DFT results

crystal	symmetry	method	result	lab value
MgCO₃	#62	PBE	crystal density 2.81 g cm⁻³; E_compound − E_competing phases 35 meV/atom; cohesive energy (E_coh) 5.74 eV atom⁻¹	MgCO3 (R-3c): cohesive energy = 2725 kJ/mol, or 5.649 eV per atom (standard enthalpy of atomization); MgCO3 (magnesite, R-3c): density = 3 g/cm³ (specific gravity)
MnAsO₄	#14	r2SCAN	crystal density 5.47 g cm⁻³; cohesive energy (E_coh) 4.52 eV atom⁻¹	-
Cs₄FeO₃	#2	r2SCAN+rVV10	crystal density 5.10 g cm⁻³; E_compound − E_competing phases -16 meV/atom; cohesive energy (E_coh) 3.51 eV atom⁻¹	-
BaRh₂Ge₂	#139	r2SCAN+rVV10	crystal density 7.73 g cm⁻³; E_compound − E_competing phases -101 meV/atom; cohesive energy (E_coh) 5.22 eV atom⁻¹; total DOS at the Fermi energy 0.22 per eV per atom	-
ZrFe₅P₂	#166	r2SCAN	crystal density 7.01 g cm⁻³; E_compound − E_competing phases 25 meV/atom; cohesive energy (E_coh) 4.99 eV atom⁻¹; total DOS at the Fermi energy 0.44 per eV per atom	-
PrOs2Si2	I4/mmm	PBE	crystal density 10.82 g cm⁻³; E_compound − E_competing phases -70 meV/atom; total DOS at the Fermi energy 0.53 per eV per atom	-
LiIrP	#129	r2SCAN	crystal density 8.43 g cm⁻³; E_compound − E_competing phases 115 meV/atom; cohesive energy (E_coh) 4.72 eV atom⁻¹; total DOS at the Fermi energy 0.45 per eV per atom	-
monoclinic As2Se3	P21/c	r2SCAN+rVV10	crystal density 4.91 g cm⁻³; E_compound − E_competing phases -37 meV/atom; cohesive energy (E_coh) 2.98 eV atom⁻¹	density = 4.85 g/cm³ (monoclinic, single crystal, 293 K); As2Se3 (phase not stated): cohesive energy = 2.93 eV per atom (heats of formation)
Zr₃Nb₂Si₃C	#193	PBE	crystal density 6.36 g cm⁻³; E_compound − E_competing phases -52 meV/atom; cohesive energy (E_coh) 6.89 eV atom⁻¹; total DOS at the Fermi energy 0.22 per eV per atom	-
SrIrPtSnSi	P4/nmm	r2SCAN	crystal density 10.44 g cm⁻³; cohesive energy (E_coh) 5.41 eV atom⁻¹; total DOS at the Fermi energy 0.313 per eV per atom	-
RaBaTi₂Se₆	#26	r2SCAN	crystal density 5.70 g cm⁻³; E_compound − E_competing phases 1 meV/atom; cohesive energy (E_coh) 4.56 eV atom⁻¹	-
Ti₂CoAl	#225	PBE	crystal density 5.06 g cm⁻³; E_compound − E_competing phases 141 meV/atom; cohesive energy (E_coh) 5.06 eV atom⁻¹; total DOS at the Fermi energy 0.30 per eV per atom	-